Calculated properties

r2SCAN+rVV10 gives the reaction Hf(NEtMe)4 → HfC12H32N4(H)* (in which the surface's O-H bond parts, with what it took from the surface in brackets; Hf(NEtMe)4 = tetrakis(ethylmethylamido)hafnium) at a full inhibitor layer of trimethoxy(propyl)silane (bound by Si(nPr)(OMe)3 + H* → SiC5H13O2* + CH4O; 2.5 per nm²) on amorphous HfO2 film surface with an areal OH density of 6.7/nm² (simulation cell cross-section 1.19 nm²) (remark: an unconfirmed saddle; one patch of a glass that a learned potential made) a reacting N-H distance at the transition state of 1.38 Å, a reacting O-H distance at the transition state of 1.27 Å and a reacting Hf-O distance at the transition state of 4.48 Å.